DFT results

* Fr5HF4 [I4/m, no. 87]: r2SCAN+rVV10 d_NN(Fr–F) 3.03 Å, d_NN(Fr–H) 3.07 Å
* BaZn2Al4 [Cmmm, no. 65]: r²SCAN d_NN(Zn–Al) 2.64 Å, d_NN(Ba–Zn) 3.37 Å
* C10H10N4PtS4 [P-1, no. 2]: r2SCAN+rVV10 d_NN(C–H) 1.09 Å, d_NN(C–N) 1.16 Å, smallest carbon–carbon separation d_min 1.38 Å, d_NN(C–S) 1.69 Å, d_NN(Pt–S) 2.27 Å
* RhPd2Au [R-3m, no. 166]: r²SCAN d_NN(Rh–Pd) 2.72 Å, smallest gold–gold separation d_min 2.79 Å
* ScPt2Al [Pmmm, no. 47]: r²SCAN d_NN(Pt–Al) 2.63 Å, d_NN(Sc–Pt) 2.89 Å
* Ba3ErNp2O9 [Cm, no. 8]: r²SCAN d_NN(Np–O) 2.05 Å, d_NN(Er–O) 2.19 Å, d_NN(Ba–O) 2.75 Å
* Sc13Ga2 [P-1, no. 2]: r²SCAN d_NN(Sc–Ga) 2.78 Å, smallest scandium–scandium separation d_min 3.01 Å
* Pr(HSeO3)(SeO3) [Pca21]: r2SCAN+rVV10 d_NN(H–O) 0.99 Å, d_NN(Se–O) 1.67 Å, d_NN(Pr–O) 2.47 Å
* SrVTeO6 [P-31c, no. 163]: r²SCAN d_NN(Te–O) 1.93 Å, d_NN(V–O) 1.93 Å, d_NN(Sr–O) 2.56 Å
* C12H14AgN3O3S [Pc, no. 7]: r2SCAN+rVV10 d_NN(N–H) 1.02 Å, d_NN(C–H) 1.08 Å, d_NN(C–N) 1.33 Å, smallest carbon–carbon separation d_min 1.38 Å, d_NN(O–S) 1.46 Å, d_NN(Ag–N) 2.19 Å
* LaY2Co2B2N3 [I4/mmm, no. 139]: r²SCAN d_NN(B–N) 1.50 Å, d_NN(Co–B) 2.06 Å, d_NN(La–N) 2.50 Å, d_NN(Y–N) 2.50 Å
* ScCo2Si2 [I4/mmm, no. 139]: r²SCAN d_NN(Co–Si) 2.22 Å, d_NN(Sc–Si) 2.90 Å
* MnRhZn6 [Fm-3m, no. 225]: r²SCAN d_NN(Mn–Zn) 2.68 Å, d_NN(Rh–Zn) 2.68 Å
* Zr4Co2N [Fd-3m, no. 227]: r²SCAN d_NN(Zr–N) 2.27 Å, d_NN(Zr–Co) 2.64 Å
* ZrRhIr [P6_3/mmc, no. 194]: r²SCAN d_NN(Zr–Rh) 2.59 Å, smallest iridium–iridium separation d_min 2.76 Å
* SmOs4B4 [P4_2/n, no. 86]: r²SCAN smallest boron–boron separation d_min 1.77 Å, d_NN(Os–B) 2.12 Å, d_NN(Sm–B) 2.91 Å
* Ca2LaGe4 [Immm, no. 71]: r²SCAN smallest germanium–germanium separation d_min 2.54 Å, d_NN(Ca–Ge) 3.07 Å, d_NN(La–Ge) 3.29 Å
* PbAmI4 [C2/m, no. 12]: r2SCAN+rVV10 d_NN(Am–I) 3.22 Å, d_NN(Pb–I) 3.24 Å
* Ba2SeI [R-3m, no. 166]: r2SCAN+rVV10 d_NN(Ba–Se) 3.23 Å, d_NN(Ba–I) 3.54 Å
* PtAg3 [C2/m, no. 12]: r²SCAN d_NN(Pt–Ag) 2.84 Å, smallest silver–silver separation d_min 2.85 Å
* Ag3SbBr2Cl6 [C2/m]: r2SCAN+rVV10 d_NN(Sb–Cl) 2.43 Å, d_NN(Ag–Br) 2.63 Å
* LiNi(SO4)2 [P1, no. 1]: r2SCAN+U d_NN(S–O) 1.44 Å, d_NN(Li–O) 1.87 Å, d_NN(Ni–O) 1.94 Å
* FrGdSe2 [R-3m]: r2SCAN+rVV10 d_NN(Gd–Se) 2.92 Å, d_NN(Fr–Se) 3.64 Å
* CaLa2MgO [P4/mmm, no. 123]: r2SCAN+rVV10 d_NN(Ca–O) 2.44 Å, d_NN(La–O) 2.57 Å, d_NN(La–Mg) 3.54 Å
* Ba2Pd6SiSb [R-3m, no. 166]: r²SCAN d_NN(Pd–Si) 2.40 Å, d_NN(Pd–Sb) 2.59 Å, d_NN(Ba–Pd) 3.24 Å
* AgCuF3 [Imma, no. 74]: r²SCAN d_NN(Cu–F) 2.00 Å, d_NN(Ag–F) 2.37 Å
* HfTaNi6 [P-6m2, no. 187]: r²SCAN smallest nickel–nickel separation d_min 2.44 Å, d_NN(Hf–Ni) 2.58 Å, d_NN(Ta–Ni) 2.58 Å
* SrMg3GeN4 [I4_1/a, no. 88]: r²SCAN d_NN(Ge–N) 1.87 Å, d_NN(Mg–N) 2.00 Å, d_NN(Sr–N) 2.73 Å
* C6H11Cl2N3O10 [P-1, no. 2]: r2SCAN+rVV10 d_NN(H–O) 0.97 Å, d_NN(H–N) 1.02 Å, d_NN(C–H) 1.08 Å, d_NN(C–O) 1.22 Å, d_NN(C–N) 1.33 Å, d_NN(O–Cl) 1.44 Å
* BaNiAgP [P4/nmm]: r²SCAN d_NN(Ni–P) 2.25 Å, smallest silver–silver separation d_min 2.77 Å, d_NN(Ba–P) 3.24 Å
* Ti3NiZn2 [P4mm, no. 99]: r²SCAN d_NN(Ti–Ni) 2.54 Å, d_NN(Ni–Zn) 2.57 Å, d_NN(Ti–Zn) 2.64 Å
* ScPuO3 [Pnma]: r²SCAN d_NN(Sc–O) 2.08 Å, d_NN(Pu–O) 2.32 Å